At the PET-MAD-S 1.6 (machine-learned potential) level, orthorhombic GaRu2V2 (Cmcm, orthorhombic) (remark: without LO-TO splitting) shows a top zone-centre optical mode of 314 cm⁻¹.
According to SevenNet-l3i5 (machine-learned potential), monoclinic NOSc2 (C2/c, monoclinic) (remark: without LO-TO splitting) has a top zone-centre optical mode of 489 cm⁻¹.
At the PET-OMat-S (machine-learned potential) level, monoclinic InPdPt (C2/m, monoclinic) (remark: without LO-TO splitting) shows a top zone-centre optical mode of 177 cm⁻¹.
According to PBEsol, HfAuN (R-3m) (remark: without LO-TO splitting) has a top zone-centre optical mode of 630 cm⁻¹.
At the PBEsol level, orthorhombic Mo4Nb (Fmmm, orthorhombic) (remark: without LO-TO splitting) shows a top zone-centre optical mode of 260 cm⁻¹.
According to PBEsol, orthorhombic AgRh2Zn3 (Cmmm, orthorhombic) (remark: without LO-TO splitting) has a top zone-centre optical mode of 232 cm⁻¹.
At the PBEsol level, V7Co (I4/mmm) (remark: without LO-TO splitting) shows a top zone-centre optical mode of 314 cm⁻¹.
According to PBEsol, LuScO3 (P63/mmc) (remark: without LO-TO splitting) has a top zone-centre optical mode of 677 cm⁻¹.
At the r²SCAN level, rhombohedral AgBr6K2Ni (R-3, rhombohedral) (remark: without LO-TO splitting) shows a top zone-centre optical mode of 197 cm⁻¹.
At the PBEsol level, monoclinic AlGaPSb (Cm, monoclinic) (remark: without LO-TO splitting) shows a top zone-centre optical mode of 394 cm⁻¹.
At the MACE-MPA-0 (machine-learned potential) level, tetragonal ordered Hf0.5Ti1.5Cu (P4mm, tetragonal) (remark: without LO-TO splitting) shows a top zone-centre optical mode of 273 cm⁻¹.
At the PBEsol level, cubic BiCaPd (F-43m, cubic) (remark: without LO-TO splitting) shows a top zone-centre optical mode of 188 cm⁻¹.
According to PBEsol, tetragonal CdF4Rb2 (I4/mmm, tetragonal) (remark: without LO-TO splitting) has a top zone-centre optical mode of 409 cm⁻¹.
According to PBEsol, Ti5Nb (Amm2) (remark: without LO-TO splitting) has a top zone-centre optical mode of 242 cm⁻¹.
At the LDA level, rhombohedral SSb2Se2 (R-3m, rhombohedral) (remark: without LO-TO splitting) shows a top zone-centre optical mode of 226 cm⁻¹.
At the PET-OMat-S (machine-learned potential) level, tetragonal AlCoY2 (P4/mmm, tetragonal) (remark: without LO-TO splitting) shows a top zone-centre optical mode of 231 cm⁻¹.
According to PBEsol, Ba3WO6 (C2/m) (remark: without LO-TO splitting) has a top zone-centre optical mode of 778 cm⁻¹.
At the r²SCAN level, rhombohedral Ga2In2STe3 (R3m, rhombohedral) (remark: without LO-TO splitting) shows a top zone-centre optical mode of 168 cm⁻¹.
At the PET-MAD-S 1.6 (machine-learned potential) level, hexagonal B2Nb4SSn (P-6m2, hexagonal) (remark: without LO-TO splitting) shows a top zone-centre optical mode of 627 cm⁻¹.
According to MACE-MPA-0 (machine-learned potential), tetragonal Co3Rh (P4/mmm, tetragonal) (remark: without LO-TO splitting) has a top zone-centre optical mode of 222 cm⁻¹.
According to PBEsol, tetragonal Ag2InSr2 (P4/mbm, tetragonal) (remark: without LO-TO splitting) has a top zone-centre optical mode of 148 cm⁻¹.
According to PET-MAD-S 1.6 (machine-learned potential), tetragonal AgSn4 (P4/nbm, tetragonal) (remark: without LO-TO splitting) has a top zone-centre optical mode of 129 cm⁻¹.
According to PBEsol, orthorhombic CdPb2S3 (Cmcm, orthorhombic) (remark: without LO-TO splitting) has a top zone-centre optical mode of 259 cm⁻¹.
At the GAM level, half-Heusler AsHfRh (F-43m, cubic) (remark: without LO-TO splitting) shows a top zone-centre optical mode of 202 cm⁻¹.
According to PBEsol, orthorhombic Ca2Cu3O5 (Cmmm, orthorhombic) (remark: without LO-TO splitting) has a top zone-centre optical mode of 606 cm⁻¹.
At the PBEsol level, hexagonal CoCuP2Sr2 (P-6m2, hexagonal) (remark: without LO-TO splitting) shows a top zone-centre optical mode of 323 cm⁻¹.
At the EAM (force field) level, tetragonal CoCu2Ni3 (P4mm, tetragonal) (remark: without LO-TO splitting) shows a top zone-centre optical mode of 308 cm⁻¹.
According to PET-OMat-S+D3(BJ) (machine-learned potential), Hg3STe2 (Cmc21) (remark: without LO-TO splitting) has a top zone-centre optical mode of 249 cm⁻¹.
According to MACE-MPA-0 (machine-learned potential), Ba2CaFeO6 (Fm-3m) (remark: without LO-TO splitting) has a top zone-centre optical mode of 509 cm⁻¹.
At the PBEsol level, HfTiPd4Al2 (P-6m2) (remark: without LO-TO splitting) shows a top zone-centre optical mode of 338 cm⁻¹.
According to PBEsol, tetragonal GaLa2Ni2 (P4/mbm, tetragonal) (remark: without LO-TO splitting) has a top zone-centre optical mode of 170 cm⁻¹.
At the PBEsol level, Hf2WTiO8 (Imm2) (remark: without LO-TO splitting) shows a top zone-centre optical mode of 760 cm⁻¹.